sixth transition state in the aqueous oxidation of the Cd-Te bond of Cd(OH)(H2O)2-TeH (a cluster model of CdTe) by H2O2, 3 further explicit waters, etchant at 1 mol/L, multistep oxidation; at this point: 2 H transfers / B3LYP-D4/C-PCM / Cd-Te distance (bond to the leaving group): 2.915 Å / magnitude of the imaginary frequency: 558 cm-1